Calculated properties

We ran r2SCAN on tetragonal (P42/nmc) HfO2 doped with 25 at.% Ge (cation basis) (stress-free, one quasi-random Hf24Ge8O64 cell) (remark: the same calculation in r2SCAN+rVV10 missed its lab check; the tetragonal cell is distorted, and is tetragonal only on average; the cell is held, and may deform if free) and found that its mean static permittivity (at fixed strain) is 26.6, its lowest principal static permittivity (at fixed strain) is 16.6, its middle principal static permittivity (at fixed strain) is 28.1 and its highest principal static permittivity (at fixed strain) is 35.2.
When an Si2=N• dangling bond near the Si2N2O/Si(001) interface (0.9 Å into the amorphous Si2N2O from interface 1, total charge 0, reaction: N• + H2 → N-H + H) is calculated with HSE06 (remark: one path at one site in one model; the dangling bond's spin starts on another atom; the released atom ends up bonded, not free; an end point may not be fully relaxed; more than one step, with one saddle converged; not checked against measurements), the forward barrier is 0.97 eV.
When interstitial H near the amorphous-SiO2-on-amorphous-InGaZnO4 interface (model 2) (0.9 Å into the amorphous SiO2 from interface 2, bonded to 1 O at charge +1, bonded to 1 Zn at charge -1) is calculated with HSE06 (remark: one site in one model; one charge is only metastable; its depth differs with its charge; this method missed its lab check), the transition level above valence band of amorphous SiO2 (+1/-1) is 4.22 eV and the transition level below conduction band of amorphous SiO2 (+1/-1) is 3.25 eV.
When a lone Ru adatom on the Co-alloyed Cu(100) surface, with Co in 25% of top-layer sites is calculated with RPBE (remark: the same calculation in r2SCAN+rVV10 missed its lab check on metal adatoms; the added element's arrangement is assumed), the adsorption energy from the free atom (negative if bound) is -3.905 eV.
We ran HSE06 on a V_O–2H complex near the a-Al2O3/bixbyite In2O3(001) interface (4.7 Å into the bixbyite In2O3 from interface 1) (remark: one site in one model; the passivant doesn't stay bonded at the defect; not checked against measurements) and found that its passivation reaction energy (negative if exothermic) exchanging atoms with H2 molecules (Fermi level at mid-gap of bixbyite In2O3) is -2.06 eV.
When a Cl atom (in C3H8ClOSi; bonded to Si) of the adsorbed product of the step O-Si(nPr)Cl2* + H2O → O-Si(nPr)Cl(OH)* + HCl (earlier: Si(nPr)Cl3 binds at O-H and loses Cl as HCl) on SiO2(101) (α-cristobalite, single SiOH: 4.9 nm⁻²) (coverage 0.61 per nm²) is calculated with PBEsol ΔSCF on r2SCAN+rVV10 geometries (remark: not checked against measurements; the product may have lower forms), the core-level Cl 2p3/2 binding-energy shift (relative to Cl bonded to Si in gaseous Si(nPr)Cl3) is -0.74 eV.
When an O atom (neighbours Zn at 1.95 Å (which has 4 O), In at 2.09 Å (4 O), In at 2.14 Å (5 O), In at 2.24 Å (7 O); 3.15 Å from the defect) at an O vacancy (charge +1; the missing O was bonded to 2 In, 1 Ga and 1 Zn; nearest metals Zn at 1.6 Å, In at 1.9 Å, In at 2.4 Å, Ga at 2.6 Å and Ga at 3.7 Å) in amorphous oxide with a metal composition of In:Ga:Zn = 2:3:1 is calculated with r2SCAN (remark: not checked against measurements; a learned potential made the glass; it may ionize in a larger cell; this form is never the stable one in HSE06), the isotropic ¹⁷O hyperfine coupling is -63.4 MHz, the principal ¹⁷O hyperfine value (smallest in size) is -53.5 MHz, the principal ¹⁷O hyperfine value (middle in size) is -53.7 MHz and the principal ¹⁷O hyperfine value (largest in size) is -83.1 MHz.
We ran rev-vdW-DF2 on the reaction Ru(hfac)2* + O* → Ru(CF3C(O)CC(CF3)O)(hfac)* + OH* on Ru(0001) (hfac: hexafluoroacetylacetonate) and found that its C-H distance in the transition state (breaking bond) is 1.55 Å, its H-O distance in the transition state (forming bond) is 1.15 Å, its magnitude of the transition state's imaginary frequency (rigid slab) is 1087 cm-1, its net Bader charge on the adsorbate in the transition state is -2.72 e and its zero-point correction to the forward barrier is -0.18 eV.
We ran r2SCAN on a Ga atom (bonded to 4 O at 1.81 to 1.85 Å) in amorphous InGaZnO4 with a low mass density of 5.24 g cm⁻³ (defect-free, quenched sample 6) (remark: such values missed their lab check; a learned potential made the glass) and found that its quadrupole coupling C_Q of ⁷¹Ga is 10.7 MHz and its field-gradient asymmetry η is 0.86.
We ran r2SCAN+rVV10//rev-vdW-DF2 on the Al(CH3CH(CH2)CH3)2F adsorbate on the (110) face of CoAl terminated by aluminum and cobalt (remark: the same calculation in rev-vdW-DF2 missed its lab check; some starts fell apart, so it may be short-lived; the slab's lower magnetic state isn't used) and found that its adsorption energy (negative if bound) is -2.25 eV and its formation energy (against Al(s), CH4(g), HF(g) and H2(g)) is 2.18 eV.
When an unsupported (101) nanosheet comprising 6 cationic layers of t-Hf0.5Zr0.5O2 (P42/nmc) (indexed on a 3.6 × 3.6 × 5.2 Å cell, Hf and Zr in alternate planes, bare, doped with 1 La for Hf and 1 interstitial H per 45 Å² cell, dopants in the second cation layer) is calculated with r2SCAN+rVV10 (remark: not checked against measurements; the doped film is only metastable; the k-mesh can miss a band edge), the ionisation energy (face near the dopants) is 7.09 eV, the ionisation energy (far face) is 7.08 eV, the electron affinity (face near the dopants) is 3.01 eV, the electron affinity (far face) is 3.01 eV and the calculated band gap (counting any surface states) is 4.08 eV.
We ran r2SCAN on a Ga atom (neighbours O at 1.86, 1.88 and 1.90 Å; H at 1.58 Å; nearest metal Zn at 3.08 Å; 1.58 Å from the defect) at interstitial H (charge -1; as H on metal; nearest metals Ga at 1.6 Å, In at 2.5 Å, Zn at 3.3 Å, Zn at 3.3 Å and In at 3.3 Å) in amorphous oxide with a metal composition of In:Ga:Zn = 2:2:1 (remark: not checked against measurements; a learned potential made the glass; usually not the lowest form at this charge; without the cell's charged background, about 0.2 eV higher per unit of positive charge; with the core hole its sign may differ) and found that its initial-state Ga 1s binding-energy shift (relative to its element's mean in the defect-free film) is -0.21 eV and its initial-state Ga 1s binding-energy shift (relative to the same atom without the defect) is -0.31 eV.
When La:ZrO2, tetragonal P42/nmc, 6.25% cation-site substitution with 1.56% compensating and 1.56% additional uncompensated O-site vacancies (stress-free, one quasi-random Zr30La2O62 cell) is calculated with HSE06 on r2SCAN+rVV10 geometries (remark: not checked against measurements), the calculated band gap (counting any defect levels) is 2.11 eV.
We ran rev-vdW-DF2 with spin-orbit coupling on an antiparallel bilayer of WSe2 in AbA BaB stacking (sites lettered from the bottom, anions in capitals) (remark: not checked against measurements) and found that its valence band maximum relative to the vacuum above (at K) is -5.092 eV, its share of the valence band maximum on layer 1 from the bottom is 50 %, its share of the valence band maximum on layer 2 from the bottom is 50 %, its conduction band minimum relative to the vacuum above (at 0.53 of the way from Γ to K) is -3.951 eV, its share of the conduction band minimum on layer 1 from the bottom is 50 % and its share of the conduction band minimum on layer 2 from the bottom is 50 %.
We ran r2SCAN (VASP) on B19 MoPt (remark: not checked against measurements) and found that its Fermi surface area summed over both spins is 30.6 Å⁻², its mean Fermi velocity is 5.41 ×10⁵ m/s and its density of states at the Fermi level is 0.675 states/(eV atom).
We ran ωB97M-V//ωB97X-D3(BJ) on cleavage of free Pt(CO)4⁺ into Pt(CO)3 and CO with the charge remaining on Pt(CO)3 (remark: not checked against measurements; far from the other functionals) and found that its dissociation energy at 0 K is 0.73 eV.
When one Ru atom on a substrate-free 1T-PtS2 single layer with an isolated S vacancy in the upper atomic plane of S is calculated with RPBE on r2SCAN+rVV10 geometries (remark: the same calculation in r2SCAN+rVV10 missed its lab check), the binding energy (at its deepest site, against the free atom, positive if bound) is 3.74 eV, the energy relative to the free atom (at the transition state for passing through) is -1.95 eV, the energy relative to an adatom on the pristine sheet (at its deepest site) is -1.04 eV and the energy relative to an adatom on the pristine sheet (at the transition state for passing through) is 0.74 eV.
When the band of the bend of GeH bonded to three Si (2 modes per cell) at the reacting site after the step AsH3(g) → AsH2* + H* (at the two atoms of one dimer (bare Si and bare Ge)) on bare Si(001) slab with the (2×1) reconstruction (2.4 nm² cell) is calculated with PBEsol (remark: the product may have lower forms), the harmonic wavenumber (intensity-weighted mean) is 543 cm-1.
When an O atom (bonded to 3 Ga; to 1 In and 2 Ga without the defect; 1.75 Å from the defect) at an O vacancy (charge +2; the missing O was bonded to 1 In and 2 Ga; nearest metals Ga at 1.7 Å, Ga at 2.1 Å, In at 2.8 Å, Zn at 3.0 Å and Ga at 3.4 Å) in amorphous oxide with a metal composition of In:Ga:Zn = 1:4:1 is calculated with r2SCAN (remark: such values missed their lab check; a learned potential made the glass), the quadrupole coupling C_Q of ¹⁷O is 4.99 MHz and the field-gradient asymmetry η is 0.12.
We ran HSE06 ΔSCF on the mean line of the regular O atoms inside the amorphous SiO2 on the channel's lower face in a stack of Al-doped HfO2/SiO2 gate stack on Si(001) (remark: one small model of the interface; includes this model's interface dipole) and found that its core-level O 1s binding-energy shift (relative to the mean line inside the amorphous SiO2 on the channel's upper face) is 0.17 eV.
We ran LAK on r2SCAN geometries on an O atom (bonded to 3 In and 1 Ga; 3.06 Å from the defect) at an O vacancy (charge 0; the missing O was bonded to 3 In; nearest metals In at 1.8 Å, In at 2.2 Å, In at 2.3 Å, In at 2.8 Å and Ga at 3.8 Å) in amorphous ternary oxide containing indium and gallium in a mole ratio of 3 to 1 (remark: such values missed their lab check; a learned potential made the glass) and found that its quadrupole coupling C_Q of ¹⁷O is -2.81 MHz.
We ran ωB97M-V//ωB97X-D3(BJ) on gaseous Rh(hfac)(cod)⁺ (cation of: (1,5-cyclooctadiene)(hexafluoroacetylacetonato)rhodium) and found that its ground-state spin multiplicity is 2.
We ran r2SCAN+rVV10 on a freestanding HfO2 membrane with (010) faces and 4 cation layers, derived from the centrosymmetric Pbcn polymorph (indexed on a 4.9 × 5.7 × 5.2 Å cell, bare) (remark: not checked against measurements) and found that its mean bond length of O bound to 2 cations (at the surface) is 2.01 Å, its mean Bader charge of O bound to 2 cations (at the surface) is -1.28 e, its mean bond length of O bound to 3 cations (at the surface) is 2.07 Å and its mean Bader charge of O bound to 3 cations (at the surface) is -1.31 e.
When cubic Li2PtIn intermetallic (F-43m) is calculated with r2SCAN, the lattice constant a is 6.328 Å.
When an O atom (bonded to 3 Ga; 3.32 Å from the defect) at an O vacancy holding one H (charge -1; as H on metal; the missing O was bonded to 3 Ga; nearest metals Ga at 1.5 Å, Ga at 1.7 Å, Ga at 2.2 Å, Ga at 2.9 Å and Ga at 3.4 Å) in amorphous Ga2O3 is calculated with HSE06 on r2SCAN geometries (remark: such values missed their lab check; a learned potential made the glass; metals trap two of the electrons, and in HSE06 such forms are almost never as stable as charge +1; includes a lasting rearrangement of the glass), the quadrupole coupling C_Q of ¹⁷O is 5.96 MHz.
When Al(CH3CH(CH2)CH3)2(acac) adsorbed on the Al/Rh-terminated RhAl(110) surface (acac: acetylacetonate) is calculated with rev-vdW-DF2, the zero-point energy change on adsorption is -0.07 eV, the net Bader charge on the adsorbate is -1.18 e, the work function change on adsorption (one adsorbate per 1.77 nm²) is -0.55 eV and the highest harmonic wavenumber of the adsorbate is 3031 cm-1.
When an In atom (bonded to 5 O at 2.07 to 2.26 Å) in amorphous In2O3 (defect-free, quenched sample 1) is calculated with r2SCAN with semicore states (remark: such values missed their lab check, which had only other elements; a learned potential made the glass), the quadrupole coupling C_Q of ¹¹⁵In is 194 MHz.
When an O atom (bonded to 2 Hf at 1.97 to 2.10 Å and 1 Ti at 2.08 Å; 3.0 Å from the defect's centre; 2.0 Å into the monoclinic HfO2(010) from the electrode's outer plane) at interstitial F (2.0 Å into the monoclinic HfO2(010) from the electrode's outer plane) in a stack of MIM structure with a monoclinic HfO2(010) dielectric and TiN(001) electrodes is calculated with LAK ΔSCF on r2SCAN geometries (remark: atoms' shifts narrowly missed their lab check; one small model of the interface; the stack has a lower, rebuilt form; includes a wider rearrangement of the stack; atoms move off their sites; the shift's zero is unsure by a few tenths of an eV), the core-level O 1s binding-energy shift (relative to the mean line 3 to 5.5 Å from the metal in the monoclinic HfO2(010) without the defect) is -0.53 eV.
We ran r2SCAN with HSE06 band edges on a C substitutional on Ga in CuAu-ordered AlAs2Ga (an ordered alloy) (remark: this method missed its lab check) and found that its transition level above valence band (+1/0) is 1.13 eV, its transition level below conduction band (+1/0) is 0.72 eV, its transition level above valence band (0/-1) is 1.52 eV and its transition level below conduction band (0/-1) is 0.32 eV.
We ran transition-state theory on HSE06-D3(BJ)//r2SCAN+rVV10 on the reaction N-TaCl4* + NH3 → N-TaCl3(NH2)* + HCl (co-reactant's ligand exchange; following N-H* + TaCl5 → N-TaCl4* + HCl; the grafted Ta is bonded to one N of the surface; one surface proton has also moved) on β-Si3N4(0001) with 6.0 NH2 and 6.0 NH per nm² (1.50 nm² cell) (remark: r2SCAN+rVV10 missed its lab check on barriers; the products lie above the transition state; the saddle may be that of another motion) and found that its log10 of the rate of crossing the barrier in s⁻¹ (from the gas at 1 Torr, per free site, 200 °C) is -2.1, its log10 of the rate of crossing the barrier in s⁻¹ (from the gas at 1 Torr, per free site, 300 °C) is -1.5, its log10 of the rate of crossing the barrier in s⁻¹ (from the gas at 1 Torr, per free site, 400 °C) is -1.0, its log10 of the rate constant of crossing the barrier in s⁻¹ (from the adsorbed state, 100 °C) is -3.2, its log10 of the rate constant of crossing the barrier in s⁻¹ (from the adsorbed state, 200 °C) is 0.0 and its log10 of the rate constant of crossing the barrier in s⁻¹ (from the adsorbed state, 300 °C) is 2.0.
We ran CCSD(T)//PBE0-D3(BJ) on the gas-phase reaction BH2I → BH2 + I (remark: not checked against measurements) and found that its reaction enthalpy at 298 K is 359.8 kJ/mol.
We ran RPBE//rev-vdW-DF2 on the surface reaction C2H5(ads) + O(ads) → C2H4(ads) + OH(ads) on Rh(211) (remark: not checked against measurements) and found that its reaction energy (each species adsorbed separately) is -0.43 eV.